Simulation summary

| crystal | space group | system | theory | work function [eV] |
|---|---|---|---|---|
| Ag4As2Ba(001) surface | P42/mnm | 6.4 Å thick film | DFT (r2SCAN) | 3.9 |